Within HSE06, the (11-20) surface of Zr3N4 (space group R-3m) (6.8 Å film) is found to have a mean nearest-neighbour distance of 2.025 Å, a geometric slab thickness excluding atomic radii of 5.551 Å and a min. internuclear distance of 1.958 Å. The (11-20) surface of HfZrN (space group P3m1) (14.5 Å film) was studied in r2SCAN, where its mean nearest-neighbour distance equals 2.197 Å, its geometric slab thickness excluding atomic radii equals 13.01 Å and its min. internuclear distance equals 2.066 Å. Within PBEsol, In4Bi (001) (space group C2/m, monoclinic) (16.5 Å film) is found to have a mean nearest-neighbour distance of 3.180 Å, a geometric slab thickness excluding atomic radii of 15.57 Å and a min. internuclear distance of 3.137 Å. CrIr (110) (space group P4/mmm, tetragonal) (13.1 Å film) was studied in PBEsol (remark: doubtful), where its mean nearest-neighbour distance equals 2.577 Å, its geometric slab thickness excluding atomic radii equals 11.25 Å and its min. internuclear distance equals 2.537 Å. Within r2SCAN, MgCu5 (100) (space group C2/m, monoclinic) (11.6 Å film) is found to have a mean nearest-neighbour distance of 2.495 Å, a geometric slab thickness excluding atomic radii of 10.16 Å and a min. internuclear distance of 2.417 Å. Within r2SCAN, CaNbO4 (110) (space group P-1, triclinic) (7.5 Å film) is found to have a mean nearest-neighbour distance of 1.875 Å, a geometric slab thickness excluding atomic radii of 6.077 Å and a min. internuclear distance of 1.452 Å. YPtAu2 (100) (space group I4/mmm, tetragonal) (6.1 Å film) was studied in r2SCAN, where its mean nearest-neighbour distance equals 2.910 Å, its geometric slab thickness excluding atomic radii equals 4.187 Å and its min. internuclear distance equals 2.843 Å. Within r2SCAN, V2In (100) (space group I4/mmm, tetragonal) (7.9 Å film) is found to have a mean nearest-neighbour distance of 2.542 Å, a geometric slab thickness excluding atomic radii of 6.495 Å and a min. internuclear distance of 2.366 Å. Within r2SCAN, the (001) surface of Rb2ZrCl2I4 (space group C2/m) (6.4 Å film) is found to have a mean nearest-neighbour distance of 2.842 Å, a geometric slab thickness excluding atomic radii of 3.543 Å and a min. internuclear distance of 2.447 Å. Within r2SCAN, the (100) surface of RhNiP (space group P4/nmm) (8.7 Å film) is found to have a mean nearest-neighbour distance of 2.245 Å, a geometric slab thickness excluding atomic radii of 6.986 Å and a min. internuclear distance of 2.201 Å. EuCoGe3 (100) (space group I4mm, tetragonal) (6.4 Å film) was studied in PBEsol, where its mean nearest-neighbour distance equals 2.455 Å, its geometric slab thickness excluding atomic radii equals 4.434 Å and its min. internuclear distance equals 2.255 Å. Ag2Zn3Ga2 (100) (space group C2/m, monoclinic) (4.3 Å film) was studied in r2SCAN, where its mean nearest-neighbour distance equals 2.661 Å, its geometric slab thickness excluding atomic radii equals 2.961 Å and its min. internuclear distance equals 2.532 Å. Au4Cu3 (100) (space group I4/mmm, tetragonal) (4.4 Å film) was studied in r2SCAN, where its mean nearest-neighbour distance equals 2.525 Å, its geometric slab thickness excluding atomic radii equals 3.162 Å and its min. internuclear distance equals 2.320 Å. Within r2SCAN, CuIn (100) (space group I4/m, tetragonal) (4.7 Å film) is found to have a mean nearest-neighbour distance of 2.565 Å, a geometric slab thickness excluding atomic radii of 3.034 Å and a min. internuclear distance of 2.421 Å. Within r2SCAN, TaNi2Al3 (110) (space group P4/mmm, tetragonal) (4.0 Å film) is found to have a mean nearest-neighbour distance of 2.465 Å, a geometric slab thickness excluding atomic radii of 2.234 Å and a min. internuclear distance of 2.414 Å. Within r²SCAN+D3(BJ), a sheet of Mo2Se3Te (space group Pm) (3 layers) is found to have a mean nearest-neighbour distance of 2.564 Å, a height difference Δz between the highest and lowest atoms of 17.01 Å and an average spacing between neighboring layers of 6.659 Å. Pd3Au4 (010) (space group Immm, orthorhombic) (5.9 Å film) was studied in r2SCAN, where its mean nearest-neighbour distance equals 2.803 Å, its geometric slab thickness excluding atomic radii equals 3.932 Å and its min. internuclear distance equals 2.793 Å. A film, in (110) orientation, of CrRuIrGa (about 10 Å thick, with Mn for the outermost Cr) was studied in PBEsol, where its mean nearest-neighbour distance equals 2.502 Å, its height difference Δz between the highest and lowest atoms equals 8.878 Å and its distance from a substituted site to the nearest host atom in the film equals 2.590 Å. Within PBEsol, a film, in (100) orientation, of LaCoPO (about 10 Å thick, with Lu for the outermost La) is found to have a mean nearest-neighbour distance of 2.161 Å, a height difference Δz between the highest and lowest atoms of 7.974 Å and a distance from a substituted site to the nearest host atom in the film of 2.118 Å. Within r2SCAN, NbRuP (001) (space group Pnma, orthorhombic) (7.1 Å film) is found to have a mean nearest-neighbour distance of 2.423 Å, a geometric slab thickness excluding atomic radii of 5.681 Å and a min. internuclear distance of 2.323 Å. Fe4NiAl5 (110) (space group P4/mmm, tetragonal) (8.1 Å film) was studied in PBEsol, where its mean nearest-neighbour distance equals 2.456 Å, its geometric slab thickness excluding atomic radii equals 6.538 Å and its min. internuclear distance equals 2.434 Å. The (110) surface of La4YGa5 (space group P4/mmm) (5.2 Å film) was studied in r2SCAN, where its mean nearest-neighbour distance equals 3.162 Å, its geometric slab thickness excluding atomic radii equals 3.244 Å and its min. internuclear distance equals 3.040 Å. TiCoGa2 (001) (space group Cmcm, orthorhombic) (6.2 Å film) was studied in r2SCAN, where its mean nearest-neighbour distance equals 2.380 Å, its geometric slab thickness excluding atomic radii equals 5.503 Å and its min. internuclear distance equals 2.354 Å. Within r2SCAN, CeCoC2 (010) (space group Cc, monoclinic) (13.0 Å film) is found to have a mean nearest-neighbour distance of 1.813 Å, a geometric slab thickness excluding atomic radii of 11.69 Å and a min. internuclear distance of 1.351 Å. Within r2SCAN, the (100) surface of Sc5SnTe5 (space group C2/m) (18.4 Å film) is found to have a mean nearest-neighbour distance of 2.874 Å, a geometric slab thickness excluding atomic radii of 17.03 Å and a min. internuclear distance of 2.770 Å. Within HSE06, Ba2AuN (11-20) (space group R-3m, rhombohedral) (14.0 Å film) is found to have a mean nearest-neighbour distance of 2.800 Å, a geometric slab thickness excluding atomic radii of 13.05 Å and a min. internuclear distance of 2.485 Å. MgYPt2Si2 (11-20) (space group P-3m1, trigonal) (4.2 Å film) was studied in r2SCAN, where its mean nearest-neighbour distance equals 2.554 Å, its geometric slab thickness excluding atomic radii equals 2.668 Å and its min. internuclear distance equals 2.414 Å. Within r2SCAN, the (100) surface of USi2 (space group I41/amd) (3.8 Å film) is found to have a mean nearest-neighbour distance of 2.481 Å, a geometric slab thickness excluding atomic radii of 2.201 Å and a min. internuclear distance of 2.293 Å. TiTa2Ru5Al2 (101) (space group P4/mmm, tetragonal) (12.1 Å film) was studied in r2SCAN, where its mean nearest-neighbour distance equals 2.557 Å, its geometric slab thickness excluding atomic radii equals 11.13 Å and its min. internuclear distance equals 2.434 Å. PrCd2 (11-20) (space group P6/mmm, hexagonal) (10.2 Å film) was studied in PBEsol, where its mean nearest-neighbour distance equals 2.970 Å, its geometric slab thickness excluding atomic radii equals 7.875 Å and its min. internuclear distance equals 2.885 Å. Within r2SCAN, CsPdTe (010) (space group C2/m, monoclinic) (6.9 Å film) is found to have a mean nearest-neighbour distance of 2.898 Å, a geometric slab thickness excluding atomic radii of 4.961 Å and a min. internuclear distance of 2.549 Å. Within r²SCAN+D3(BJ), a sheet of HfSnS2Te2 (space group P2/m) (2 layers) is found to have a mean nearest-neighbour distance of 2.658 Å, a height difference Δz between the highest and lowest atoms of 10.29 Å and an average spacing between neighboring layers of 6.550 Å.